Calculations on MgZn₂O₃ (space group #36) (ordered Cmc21 structure with 33% unlike-atom pairs) with GGA-PBE (remark: doubtful: it includes the strain energy of another functional's geometry) yield an energy relative to the Cmc21 order with 56% unlike pairs of 2.423 meV/atom.